Q: What does SCAN+rVV10 give for GaAlAs2 (P-3m1) (remark: doubtful: it includes the strain energy of another functional's geometry)?
A: The enthalpy of formation is -0.11 eV per atom.

Q: What does PBEsol give for MgInBi (110) (F-43m) (film 7.4 angstroms in thickness)?
A: The γ_surf is 0.52 J/m^2.

Q: What does HSE06+D3(BJ) give for Na2ZrCl6 (R-3) (remark: doubtful)?
A: The average electron effective mass is 3.32 m0.

Q: What does PBEsol give for Fe2Co3Pt4 (001) (C2/m) (film 7.5 angstroms in thickness)?
A: The net magnetic moment μ is 1.48 Bohr magnetons per atom.

Task: estimate the PBEsol result for Mg8Ag6AlGa (I4/mmm) (remark: doubtful: the cell and its end members may not have kept one structure).
Answer: mixing energy relative to Mg4Ag3Ga and Mg4Ag3Al in the P4/mmm structure 1.818 meV/atom

Q: What does HSE06 give for Ag substituting for V in ScVO4 (C2/c) (1 in 4) (remark: doubtful: two programs disagree under PBEsol)?
A: The ΔE_sub is 13.05 eV.

Task: estimate the mTASK result for Se substituting for Br (next to 6 K) in CsK2Br3 (P-3m1) (1 in 12) (remark: doubtful: differences from other cells or methods may come from unequal k-meshes, smearings or other settings).
Answer: largest local spin magnetic moment μ_spin 0.551 μ_B

Task: estimate the PBEsol result for Ir5Rh4 (001) (I4/mmm) (film 3.8 angstroms in thickness).
Answer: DOS near EF (about ±0.2 eV) 1.887 states/eV per atom

Task: estimate the LDA result for TiCuNi4 (R3m).
Answer: volume per atom 11.1 Å³/atom

Task: estimate the r2SCAN result for Cu at the Fe position in L10 iron platinum (P4/mmm) (1 of 16 replaced).
Answer: ΔE_sub 0.32 eV

Q: What does mBJ give for A-site-ordered perovskite YMn3Al4O12 (remark: not the ground state)?
A: The largest local spin magnetic moment μ_spin is 3.634 μ_B.

Task: estimate the HSE06 result for WRu4Al3 (100) (I4/mmm) (film 6.4 angstroms in thickness).
Answer: theoretical E_gap 0.00 eV

Task: estimate the HISS+SOC result for TlHfS2F (P21/m).
Answer: theoretical direct band gap 2.577 eV

Q: What does r2SCAN+D3(BJ)-ATM give for BaPdAgZn (11-20) (R3m) (film 4.5 angstroms in thickness) (remark: doubtful)?
A: The workfunction is 3.27 eV.

Task: estimate the r2SCAN result for In2Ga2AsSb3 (Amm2).
Answer: enthalpy of formation -0.24 eV per atom

Q: What does BEEF-vdW give for the (10-10) surface of La3IrPd2Sn3 (P-62m) (13.1 Å film)?
A: The workfunction is 2.94 eV.